Computed values

HSE06 on r2SCAN geometries gives an O atom (neighbours Zn at 1.86 Å (which has 3 O), Zn at 1.97 Å (4 O), Zn at 2.05 Å (3 O), Zn at 2.07 Å (4 O); 2.51 Å from the defect) at an O vacancy holding two H (charge 0; as two H on metals; the missing O was bonded to 2 In and 2 Zn; nearest metals In at 2.2 Å, In at 2.2 Å, Zn at 2.4 Å, Zn at 3.1 Å and Zn at 3.1 Å) in amorphous phase of In-Ga-Zn-O with 2:1:3 cation stoichiometry (remark: such values missed their lab check; a learned potential made the glass) a ¹⁷O quadrupolar coupling constant C_Q of -1.31 MHz and an asymmetry parameter η of the electric field gradient tensor of 0.88.
PBEsol on HSE06 geometries predicts that substitutional nickel on the aluminum site in AlN (charge -2, spin 1/2, about Cs symmetry, nucleus: N with 3 Al at 1.81 to 1.83 Å and 1 Ni at 2.07 Å, 2.07 Å from the atom with the most spin, mean of 2 alike) has a ¹⁴N Fermi contact hyperfine constant of 2.27 MHz, a ¹⁴N dipolar HFCC A_dip (A∥ = A_iso + 2A_dip) of 1.57 MHz and a site spin magnetisation (Voronoi-cell integration) of 0.025 electrons.
HSE06 (partly with r2SCAN force constants) + T-matrix and Boltzmann transport predicts that the zinc interstitial in MgO (charge-neutral) (remark: the same calculation in r2SCAN missed its lab check) has a lattice thermal conductivity at 300 K for a defect concentration of 1 × 10¹⁷ cm⁻³ of 54.8 W/m·K, a phonon heat conductivity for 1 × 10¹⁸ defects per cubic centimetre at 300 K of 54.1 W/m·K, a 300 K lattice thermal conductivity at a defect density of 1E19 cm-3 of 48.9 W/m·K, a lattice thermal conductivity κL (300 K, 1e20 defects/cm³) of 30.0 W/m·K and a κph (T = 300 K, n_def = 1 × 10²¹ cm⁻³) of 10.7 W/m·K.
transition-state theory on CCSD(T)//ωB97M-V gives the gas-phase reaction MoHI3 → MoI2 + HI (remark: not checked against measurements; the program warned about an electronic state; the products need a change of spin) a log10 of the HPL rate constant k∞ in s⁻¹ at 200 °C of -14.9, a log10 of the HPL rate constant k∞ in s⁻¹ at 300 °C of -9.8 and a log10 of the HPL rate constant k∞ in s⁻¹ at 400 °C of -6.2.
HSE06 on r2SCAN geometries gives a Ga atom (bonded to 4 O; 2.88 Å from the defect) at interstitial H (charge -1; as H on metal; nearest metals Ga at 1.6 Å, In at 1.9 Å, Ga at 2.9 Å, Ga at 3.3 Å and In at 3.6 Å) in amorphous ternary oxide containing indium and gallium in a mole ratio of 1 to 2 (remark: such values missed their lab check; a learned potential made the glass; usually not the lowest form at this charge) a NQCC C_Q for Ga-71 of -18.0 MHz.
r2SCAN gives substitutional indium on the hafnium site complexed with substitutional tantalum on the hafnium site in monoclinic HfO2 in P2_1/c, monoclinic (charge 0, atom: O with 1 Ta at 1.93 Å, 1 Hf at 2.08 Å and 1 In at 2.29 Å, 1.9 Å from the defect) a QTAIM atomic charge of O in the ground state of -1.24 e and a shift in the QTAIM atomic charge of O from its value in the defect-free crystal of 0.05 e.
TASK gives a Ge dangling bond (backed by two Si and one Ge) with added F near the interface of SiO2 on relaxed Si0.5Ge0.5(001) (0.5 Å into the Si0.5Ge0.5 from interface 2) (remark: one site in one model; shallow levels aren't counted; a lower structure may be missing) a stable charge state across the Si0.5Ge0.5 band gap of 0.00 e.
PBEsol on r2SCAN geometries predicts that vacancy-mediated scandium diffusion in hexagonal Os in P6_3/mmc, hexagonal (Os-site substitutional–vacancy pair, vacancy also on the Os site) (remark: the same calculation in r2SCAN missed its lab check on differences between solutes) has a Q with thermal equilibrium vacancies of 6.27 eV and a Q at fixed vacancy concentration of 2.79 eV.